GGA-PBEsol gives Hf substituting for Al in AlN (F-43m) (3.7% Hf) (remark: doubtful) a net spin moment of the cell of 0.333 μB and a largest spin moment on one atom of 0.015 μB.
r2SCAN meta-GGA gives Mg substituting for Li in LiHFeAsO5 (P-1) (1 in 4) (remark: not the ground state) a net spin moment of the cell of 19 μB and a largest spin moment on one atom of 4.037 μB.
GGA-PBEsol predicts that a $\mathrm{Mn_{Zr}}$ center in AlZr$_2$Sc (P4/mmm, #123) (1 out of 16) (remark: doubtful) has a net spin moment of the cell of 2.624 μB.
LAK predicts that N substituting for O (site 2 of 3) in KLaTi2O6 (P4/mmm) (16.7% N) has a net spin moment of the cell of 1 μB and a largest spin moment on one atom of 0.577 μB.
r2SCAN+rVV10 predicts that a neutral O vacancy in CdCoC2O6 (R-3) (40-atom cell) has a net spin moment of the cell of 12 μB and a largest spin moment on one atom of 2.658 μB.
mBJ gives P substituting for S in Cd2OS (I-42d) (25% P) a net spin moment of the cell of 1 μB and a largest spin moment on one atom of 0.341 μB.
DFT-LDA predicts that a $\mathrm{Ga_{Sb}}$ center (11-fold site) in Li$_2$Sb (P$\bar{6}$2c, #190) (1 out of 12) (remark: doubtful: the moment doesn't fit the electron count, so bands are partly filled on this k-mesh) has a net spin moment of the cell of 0.744 μB and a largest spin moment on one atom of 0.243 μB.
GGA-PBEsol gives a $\mathrm{Bi_{Mg}}$ center (site 2 of 2) in V$_2$Mg$_3$O$_8$ (Cmce, #64) (1 out of 6) a net spin moment of the cell of 1 μB and a largest spin moment on one atom of 0.323 μB.
GGA-PBEsol predicts that Si substituting for Al (site 6 of 6) in GaAl6P2As5 (R3m) (1 in 18) (remark: doubtful) has a net spin moment of the cell of 0.405 μB and a largest spin moment on one atom of 0.054 μB.
r2SCAN+rVV10 predicts that a $\mathrm{Ga_{Zn}}$ center in Zn$_3$BeS$_4$ (P$\bar{4}$3m, #215) (1 out of 12) has a net spin moment of the cell of 1 μB and a largest spin moment on one atom of 0.271 μB.
MS0 predicts that a $\mathrm{V_{K}}^{0}$ center in CuFeK$_2$C$_6$N$_6$ (P$\bar{1}$, #2) (32-atom supercell) has a net spin moment of the cell of 3 μB and a largest spin moment on one atom of 0.744 μB.
r2SCAN+rVV10 predicts that a $\mathrm{V_{Br}}^{0}$ center in Tl$_5$Te$_2$Br (I4/mcm, #140) (32-atom supercell) (remark: doubtful) has a net spin moment of the cell of 0.207 μB and a largest spin moment on one atom of 0.014 μB.
r2SCAN meta-GGA predicts that Ge substituting for In (site 1 of 3) in In2S3 (I41/amd) (1 in 16) (remark: doubtful) has a net spin moment of the cell of 0.111 μB and a largest spin moment on one atom of 0.023 μB.
GGA-PBEsol predicts that Sb substituting for Te (site 2 of 2) in BaSrTe2 (R3m) (1 in 14) has a net spin moment of the cell of 0.999 μB.
TM predicts that a $\mathrm{Hg_{In}}$ center in InRuBa$_2$O$_6$ (Fm$\bar{3}$m, #225) (1 out of 4) (remark: not the ground state) has a net spin moment of the cell of 11 μB and a largest spin moment on one atom of 1.925 μB.
PBEsol+D3(BJ) predicts that a $\mathrm{Mg_{Al}}^{0}$ center in AlLuMgO$_4$ (R3m, #160) (28-atom supercell) has a net spin moment of the cell of 0.921 μB and a largest spin moment on one atom of 0.069 μB.
DFT-LDA gives a $\mathrm{Cl_{S}}$ center in LaSAt (R$\bar{3}$m, #166) (1 out of 8) (remark: doubtful: the moment doesn't fit the electron count, so bands are partly filled on this k-mesh) a net spin moment of the cell of 0.564 μB and a largest spin moment on one atom of 0.106 μB.
r2SCAN+D3(BJ)-ATM predicts that a $\mathrm{V_{Cu}}^{0}$ center in a sheet of CuF$_3$ (32-atom supercell) has a net spin moment of the cell of 11 μB and a largest spin moment on one atom of 1.203 μB.
r2SCAN meta-GGA predicts that a $\mathrm{V_{Bi}}^{0}$ center (site 2 of 2) in MnBi$_2$ZnO$_6$ (R3, #146) (30-atom supercell) has a net spin moment of the cell of 6 μB and a largest spin moment on one atom of 2.592 μB.
r2SCAN meta-GGA gives Ba4BO7 (P1) (far pair) a net spin moment of the cell of 2 μB and a largest spin moment on one atom of 0.082 μB.
PBEsol+SOC gives a $\mathrm{Re_{Ga}}$ center in spinel Ga$_2$ZnO$_4$ (with 25% rhenium) a net spin moment of the cell of 1.995 μB, a largest spin moment on one atom of 1.664 μB and a largest orbital moment on one atom, in size of 0.307 μB.
r2SCAN meta-GGA predicts that a $\mathrm{Al_{Mn}}$ center (site 2 of 2) in Bi$_2$MnS$_4$ (P$\bar{1}$, #2) (1 out of 4) (remark: not the ground state; doubtful: the moment doesn't fit the electron count, so bands are partly filled on this k-mesh) has a net spin moment of the cell of 14.75 μB and a largest spin moment on one atom of 4.452 μB.
r2SCAN+D3(BJ) predicts that a $\mathrm{V_{I}}^{0}$ center (site 3 of 4) in BiI (P$\bar{1}$, #2) (32-atom supercell) has a net spin moment of the cell of 1 μB and a largest spin moment on one atom of 0.408 μB.
GGA-PBEsol gives a $\mathrm{N_{O}}$ center (3-fold site) in La$_2$NaC$_3$O$_9$F (P$\bar{6}$m2, #187) (1 out of 27) a net spin moment of the cell of 1 μB and a largest spin moment on one atom of 0.396 μB.